Computed values

When CdAu₂SiSeS₃ (Cm) is calculated with HSE06, the calculated bandgap energy is 1.54 eV.